Task: estimate the PBE0-D3(BJ)//ωB97X-D3(BJ) result for the gas-phase dissociative ionization e⁻ + SnH2(NMe3) → SnH2⁺ (as loosely held pieces) + NMe3 + 2 e⁻ (remark: not checked against measurements).
Answer: thermodynamic threshold energy at 0 K 8.79 eV

Task: estimate the r²SCAN+rVV10 result for an unsupported 8-cation-layer (011) slab cleaved from ferroelectric o-Hf0.5Zr0.5O2 (Pca21) (polar axis along c, alternating Hf and Zr planes, 1 HF adsorbed per 37 Å² surface cell on each side) (remark: not checked against measurements; it may have no barrier to the lower form; only metastable).
Answer: mean cation Bader charge Q_B in cation layer 1 from the positively polarised surface 2.64 e, mean cation Bader charge Q_B in cation layer 2 from the positively polarised surface 2.67 e, mean cation Bader charge Q_B in cation layer 3 from the positively polarised surface 2.66 e, mean cation Bader charge Q_B in cation layer 4 from the positively polarised surface 2.67 e, mean cation Bader charge Q_B in cation layer 5 from the positively polarised surface 2.67 e and mean cation Bader charge Q_B in cation layer 6 from the positively polarised surface 2.67 e

Task: estimate the rev-vdW-DF2 result for the reaction Si(CH3)(OC(CH3)(CHC(CH3)(O)))* → SiOC(CH3)(CHC(CH3)(O))* + CH3* on Ru(0001).
Answer: C–Si distance in the transition state, breaking bond 2.41 angstrom, ν_imag of the transition state (magnitude, slab frozen) 222 cm⁻¹, net Bader charge of the adsorbate at the transition state -0.40 e and zero-point energy contribution to the forward activation barrier -0.06 eV

Task: estimate the optB88-vdW//rev-vdW-DF2 result for PH on Si-terminated h-MoSi2(10-11) (remark: the same calculation in rev-vdW-DF2 missed its lab check).
Answer: ΔE_f [PH3(g)/H2(g) reference] -0.92 eV

Q: What does rev-vdW-DF2 give for an ordered monolayer of the amine C8H19N (R-NH2 → RNH2*, R = octyl) on bare Mo(110) (3.58 molecules per nm², 1 per cell) (remark: this kind of calculation missed its lab check)?
A: The z_max(molecules) − z_max(uncoated surface), excluding H atoms is 8.5 angstrom.

Task: estimate the DFT (r2SCAN) result for the Σ55 (756)[11-2] symmetric tilt grain boundary in bcc W (remark: this method missed its lab check).
Answer: grain boundary energy 2.746 J m-2 and area-normalised excess volume 0.31 angstrom

Q: What does DFT (PBEsol) give for the ferroelectric orthorhombic phase of HfO2 with 6.25% Ce on cation sites, the dopants filling neighbouring cation layers perpendicular to [010] one after another (homogeneous switching, Pca2_1 → Pbcm → Pca2_1 with O crossing the cation planes, stress-free Hf30Ce2O64 cell) (remark: the same calculation in r2SCAN+rVV10 missed its lab check; real films switch at far lower fields)?
A: The ideal coercive field from the steepest point of the switching energy profile, forward is 17.2 MV/cm and the theoretical intrinsic coercivity from the steepest slope of the polarization-reversal path, backward is 17.2 MV/cm.

Task: estimate the hybrid DFT (HSE06) result for a C-for-Sb substitution in gallium antimonide GaSb (in the q = -1 charge state).
Answer: C self-force constant (same in all directions) 12.9 eV/Å²

Q: What does RPBE//rev-vdW-DF2 give for the conversion of Al(CH3CH(CH2)CH3)Cl(ad) to AlCl(ad) + CH3CH(CH2)CH3(ad) on the mixed Al/Ni termination of NiAl(110)?
A: The reaction barrier measured from the adsorbed reactant is 0.96 eV.

Q: What does scalar-relativistic r²SCAN give for the Ag–Bi pair (neutral atoms, isolated) (Bi → Ag (at rest), vs. E_lab, classical scattering on the repulsive part of V(r), lowest state found) (remark: not checked against measurements)?
A: The nuclear stopping power per unit atomic number density at 294 eV is 770 eV Å², the nuclear stopping power per unit atomic number density at 881 eV is 1530 eV Å², the nuclear stopping power per unit atomic number density at 2937 eV is 2940 eV Å² and the nuclear stopping power per unit atomic number density at 8812 eV is 4960 eV Å².

Task: estimate the ωB97X-D3(BJ) result for gaseous AlMe2Cl (name: chlorodimethylaluminium (DMAC)).
Answer: distance from the aluminum centre to a ligand carbon atom 1.941 angstrom, aluminum–chlorine distance 2.112 angstrom, angle C-Al-C 127 ° and C–Al–Cl interatomic angle 116 °

Q: What does LAK on r²SCAN geometries give for an O atom (bonded to 1 In and 2 Ga; 3.02 Å from the defect) at interstitial H (charge -1; as H on metal; nearest metals Ga at 1.6 Å, Zn at 2.5 Å, Zn at 2.8 Å, Ga at 3.1 Å and Ga at 3.2 Å) in a-InGaZnO4 obtained at a quenching rate of 270 K ps⁻¹ (remark: such values missed their lab check; a learned potential made the glass; usually not the lowest form at this charge)?
A: The ¹⁷O quadrupole coupling C_Q (eQV_zz/h) is 4.41 MHz.

Q: What does r²SCAN+rVV10 give for the reaction Si2H6(g) → Si2H5* + H* (dissociative adsorption) at the two atoms of one dimer (bare Si and bare Si) on clean Si(001)-2×1, calculated in a cell of four dimers (1.18 nm² cell)?
A: The TS distance between the two Si atoms that become bonded is 2.91 angstrom, the TS distance between the H and Si atoms that become bonded is 1.62 angstrom, the d(Si–H) at the TS (bond cleaved) is 1.69 angstrom and the lower bound on ν_imag at the transition state is 139 cm⁻¹.

Task: estimate the ωB97X-D3(BJ) result for gaseous GaMe2(O2CH) (name: (formato)dimethylgallium).
Answer: Hirshfeld partial charge on gallium 0.54 e, Hirshfeld partial charge on each Me ligand -0.14 e and Hirshfeld charge on the formato ligand -0.26 e

Task: estimate the r²SCAN-D4//ωB97X-D3(BJ) result for the gas-phase dissociative ionization e⁻ + Si(CH2tBu)F3 → SiF3 + CH2tBu⁺ (rearranged) + 2 e⁻ (remark: not checked against measurements).
Answer: thermodynamic threshold energy at 0 K 10.37 eV

Q: What does optB88-vdW//rev-vdW-DF2 give for copper–ligand bond scission Cu(CH3NC(CH3)NCH2)* → Cu* + CH3NC(CH3)NCH2* on Al-terminated θ-CuAl2(001) (remark: the same calculation in rev-vdW-DF2 missed its lab check; no saddle, as the path falls straight to the products)?
A: The top of the proposed energy profile, referenced to the adsorbed reactant is 0.11 eV.